Simulation summary

| Compound | Space group | Theory | Remark | Result |
|---|---|---|---|---|
| silver metaphosphate | C2/m | r2SCAN-L | - | harmonic average of the effective mass of holes over crystal directions 1.183 m_0 |
| Na₄AuBr₂Cl | P2/m | r²SCAN | - | harmonic average of the effective mass of holes over crystal directions 0.807 m_0 |
| YTeH | P6₃/mmc | optPBE-vdW | - | harmonic average of the effective mass of holes over crystal directions 0.371 m_0; Hill-averaged shear modulus G_H 52.71 GPa; Hill Young's modulus E_H 125.6 GPa; c11 131.5 GPa; c12 35.37 GPa |
| As₃PO₄F₄ | P1 | HSE06+D3(BJ) | doubtful | harmonic average of the effective mass of holes over crystal directions 2.752 m_0 |